Simulation summary

We ran transition-state theory on HSE06-D3(BJ)//r²SCAN+rVV10 on the etch step (*Si)3Si• + PF5(g) → (*Si)3SiF + PF4(g) (the dangling bond taking F from PF5) on Si(111) with one F bonded to every outermost Si atom (1.15 nm² surface cell) (remark: this method missed its lab check on barriers; semilocal DFT tends to lower or remove radicals' barriers) and found that its log10 of the rate constant (s⁻¹) from the adsorbed state at 25 °C is -5.3 and its log10 of the rate constant (s⁻¹) from the adsorbed state at 250 °C is 2.1.
We ran transition-state theory on HSE06-D3(BJ)//r²SCAN+rVV10 on the reaction O-Si(OEt)3* + O3 → O-Si(OEt)2(OCHMe-OOOH)* (oxidant's insertion; following O-H* + Si(OEt)4 → O-Si(OEt)3* + EtOH; the grafted Si is bonded to one O of the surface) on low-cristobalite SiO2(101) with 4.9 single silanol groups per square nanometre (1.63 nm² surface cell) (remark: not checked against measurements; one determinant describes ozone poorly) and found that its log10 of the rate constant in s⁻¹ from the adsorbed state at 300 °C is 7.3 and its log10 of the rate constant in s⁻¹ from the adsorbed state at 400 °C is 7.9.
We ran transition-state theory on RPBE//r²SCAN+rVV10 on the etch step (*Ge)2Ge(OH)2 + H2O(g) + H2O(g) → (*Ge)Ge(OH)3 + *GeH + H2O(g) (H2O breaking the Ge-Ge back bond, with a second H2O as the proton's relay; once the site has reacted with 1 H2O) on hydrogen-terminated germanium (111) with one Ge-H bond per top-layer atom (1.25 nm² surface cell) (remark: r2SCAN+rVV10 missed its lab check on barriers) and found that its log10 of the rate constant in s⁻¹ for reaction from the adsorbed state at 25 °C is -21.4 and its log10 of the rate constant in s⁻¹ for reaction from the adsorbed state at 250 °C is -7.2.
When the reaction Bi (adatom) + P (top layer) → Bi (top layer) + P (adatom) (an adatom's exchange into the top layer) on clean InP(110) (1.47 nm² cell) is calculated with transition-state theory on RPBE//r²SCAN+rVV10 (remark: not checked against measurements), the log10 k (k in s⁻¹) at 400 °C is 4.7, the log10 k (k in s⁻¹) at 550 °C is 6.2 and the log10 k (k in s⁻¹) at 700 °C is 7.3.
We ran transition-state theory on rev-vdW-DF2//r²SCAN+rVV10 on the ligand transfer F* + SiCl2(CH3)2 → Cl* + SiFCl(CH3)2, which hands Cl to a top Ga atom (originally bonded to 3 N and 3 F) on GaN(0001) with F at three quarters of a monolayer relative to the top Ga layer (1.40 nm² surface cell) (remark: r2SCAN+rVV10 missed its lab check on barriers; a higher saddle may lie on the way; other bonds change too; the polar slab has an unscreened field; the products lie above the transition state) and found that its log10 of the rate constant (s⁻¹) from the adsorbed state at 150 °C is 9.0, its log10 of the rate constant (s⁻¹) from the adsorbed state at 250 °C is 9.7 and its log10 of the rate constant (s⁻¹) from the adsorbed state at 350 °C is 10.2.
When the reaction O-H* + (O)2SiH2* → (O)3SiH* + H2 (later ligand exchange; following O-H* + SiH2Cl2 → O-SiH2Cl* + HCl and then O-H* + O-SiH2Cl* → (O)2SiH2* + HCl; the grafted Si is bonded to two O of the surface) on hydroxylated α-Al2O3(0001) surface bearing 15.3 bridging OH per nm² (1.37 nm² supercell) is calculated with transition-state theory on RPBE//r²SCAN+rVV10 (remark: r2SCAN+rVV10 missed its lab check on barriers), the log₁₀ k at 100 °C (barrier crossing, k in s⁻¹) is -3.6, the log₁₀ k at 200 °C (barrier crossing, k in s⁻¹) is -0.2, the log₁₀ k at 300 °C (barrier crossing, k in s⁻¹) is 2.1 and the log₁₀ k at 400 °C (barrier crossing, k in s⁻¹) is 3.6.
When the etch step (*N)2(*NH)Si(NH2) + HBr(g) → (*N)2(*NH)SiBr + NH3(g) (HBr replacing NH2) on β-Si3N4(0001) with 6.0 NH2 and 6.0 NH per nm² (1.50 nm² cell) is calculated with transition-state theory on ωB97M-V//r²SCAN+rVV10 (remark: r2SCAN+rVV10 missed its lab check on barriers; a higher saddle may lie on the way; the saddle covers only a later part of the step), the log10 of the rate constant (s⁻¹) from the adsorbed state at 25 °C is -18.8, the log10 of the rate constant (s⁻¹) from the adsorbed state at 250 °C is -5.1 and the log10 of the rate constant (s⁻¹) from the adsorbed state at 600 °C is 2.3.
When the etch step (*GeH)(*Si)2Si(OH) + H2O(g) + H2O(g) → (*GeH)(*Si)Si(OH)2 + *SiH + H2O(g) (H2O breaking the Si-Si back bond, with a second H2O as the proton's relay) on H-covered Si0.5Ge0.5(100) surface (2×1, 1 H on each dimer atom) (reacting Si initially bonded to O (1.66 Å), Si (2.35 Å), Si (2.36 Å) and Ge (2.47 Å), breaking the 2.36 Å bond, cell area 1.22 nm²) is calculated with transition-state theory on r²SCAN+rVV10 (remark: this method missed its lab check on barriers; one random arrangement of the alloy), the log10 of the rate constant in s⁻¹ for reaction from the adsorbed state at 25 °C is -12.7, the log10 of the rate constant in s⁻¹ for reaction from the adsorbed state at 250 °C is -2.6 and the log10 of the rate constant in s⁻¹ for reaction from the adsorbed state at 600 °C is 2.7.